Simulation summary

PET-OMat-S (machine-learned potential) run on Fe3PtPd4 (Pmmm) finished: bulk modulus = 142 GPa
HSE06 run on FeCo2Pb (Fm-3m), using the FeCo2Ga cell parameters finished: bulk modulus = 318 GPa